Computed values

crystal  symmetry  system  method  result
NbSe2  -  sheet, two layers, parallel, Se over Se  DFT-PBE  N(E) within ~0.2 eV of EF 0.885 states/eV per atom
Pt2GeSi  Pmn21  -  DFT-PBE  mean atomic volume 16.1 Å³ per atom